## AlAsO4 [P2/c]
PBEsol results
remark: doubtful
hole mass (harmonic mean over directions): 1.679 m_e

## GaNbO4 [F-43m]
SCAN+rVV10 results
remark: doubtful
hole mass (harmonic mean over directions): 3.858 m_e

## Ga2ZnSnN4 [Pm]
r2SCAN results
hole mass (harmonic mean over directions): 0.339 m_e

## AuN2Te [P-1]
BEEF-vdW results
hole mass (harmonic mean over directions): 2.246 m_e

## Ba2In2O5 [P4/mmm]
r²SCAN+rVV10 results
remark: doubtful
hole mass (harmonic mean over directions): 0.759 m_e

## RbTlPdF3Br [Pm]
PBEsol results
remark: doubtful
hole mass (harmonic mean over directions): 2.643 m_e

## Cd2MgSTe2 [I-4m2]
MGGAC results
hole mass (harmonic mean over directions): 0.450 m_e

## SrPdO3 [P6_322]
LDA results
hole mass (harmonic mean over directions): 2.338 m_e

## LaHBrI [R3m]
rVV10 results
hole mass (harmonic mean over directions): 1.394 m_e
shear modulus (Hill average): 15.33 GPa
Young's modulus (Hill average): 38.60 GPa
elastic constant C11: 74.22 GPa
elastic constant C12: 18.99 GPa

## Ba2Zn3CdO6 [C2]
r2SCAN results
remark: doubtful
hole mass (harmonic mean over directions): 1.052 m_e

## Y2Sc2AlN5 [R3m]
r2SCAN results
hole mass (harmonic mean over directions): 0.426 m_e

## InAlPSb [P3m1]
TASK results
hole mass (harmonic mean over directions): 0.267 m_e

## SrMgS2O8 [R-3]
r2SCAN results
remark: doubtful
hole mass (harmonic mean over directions): 3.201 m_e

## Zr2SnPtS8 [P3m1]
LDA results
hole mass (harmonic mean over directions): 1.623 m_e

## PbFCl-type LaSeF [P4/nmm]
r2SCAN results
hole mass (harmonic mean over directions): 0.501 m_e

## Zn3Hg3Se2S4 [Cm]
PBEsol results
hole mass (harmonic mean over directions): 0.124 m_e
shear modulus (Hill average): 21.95 GPa
Young's modulus (Hill average): 59.06 GPa
Poisson's ratio (Hill average): 0.346
longitudinal speed of sound in a polycrystal: 3.791 km/s

## PbZn2Te3 [Imm2]
GLLB-SC results
hole mass (harmonic mean over directions): 0.395 m_e

## B3Al2As4Sb [R3m]
TM results
hole mass (harmonic mean over directions): 0.307 m_e

## In2GeBr2I2 [C2/m]
r2SCAN results
remark: doubtful: it relaxed to a cell whose proportions differ from the given one's by over 8%
hole mass (harmonic mean over directions): 0.656 m_e
shear modulus (Hill average): 5.63 GPa
Young's modulus (Hill average): 15.27 GPa
Poisson's ratio (Hill average): 0.356
longitudinal speed of sound in a polycrystal: 2.284 km/s

## GaAl6P2As5 [R3m]
SCAN+rVV10 results
hole mass (harmonic mean over directions): 0.264 m_e

## MgCd4O5 [I-4]
r2SCAN results
hole mass (harmonic mean over directions): 0.482 m_e

## SrPbSSe [R3m]
r2SCAN results
hole mass (harmonic mean over directions): 0.392 m_e

## La2YScO6 [P-6m2]
LDA results
hole mass (harmonic mean over directions): 1.548 m_e
shear modulus (Hill average): 39.86 GPa
Young's modulus (Hill average): 107.6 GPa
elastic constant C11: 153.8 GPa
elastic constant C12: 103.3 GPa
elastic constant C13: 58.46 GPa

## Na2PbOTe [P4/mmm]
r2SCAN results
hole mass (harmonic mean over directions): 0.083 m_e
median energy of the optical transitions: 2.490 eV

## Ga4Se5S [Cm]
r²SCAN+D3(BJ) results
remark: doubtful
hole mass (harmonic mean over directions): 0.717 m_e

## Be2CdZnSe4 [P3m1]
r2SCAN results
hole mass (harmonic mean over directions): 0.472 m_e

## CaBiSbTiO6 [R3]
PBEsol results
remark: doubtful: two programs disagree under PBEsol
hole mass (harmonic mean over directions): 3.295 m_e

## AlB3P2As2 [Cmm2]
r2SCAN results
hole mass (harmonic mean over directions): 0.268 m_e

## Hf2CN4 [P-3m1]
PBEsol results
hole mass (harmonic mean over directions): 1.341 m_e
shear modulus (Hill average): 33.15 GPa
Young's modulus (Hill average): 93.62 GPa
elastic constant C11: 234.7 GPa
elastic constant C12: 165.4 GPa

## K2Ca2AsP [P-4m2]
WC results
remark: doubtful
hole mass (harmonic mean over directions): 1.296 m_e

## BeLiVO4 [I-4]
LDA+U results
remark: doubtful
hole mass (harmonic mean over directions): 5.276 m_e

## RbPbSbCl6 [P312]
PBEsol+D3 results
remark: doubtful: it relaxed to a cell whose proportions differ from the given one's by over 8%
hole mass (harmonic mean over directions): 2.095 m_e
shear modulus (Hill average): 3.20 GPa
Young's modulus (Hill average): 9.04 GPa
elastic constant C11: 27.40 GPa
elastic constant C12: 22.07 GPa